Calculated properties

CuPt-ordered InP₀.₅As₀.₅ / PET-OMat-S+D3(BJ) (machine-learned potential) (remark: without LO-TO splitting) / highest phonon wavenumber at q = 0 (without LO–TO splitting): 301 1/cm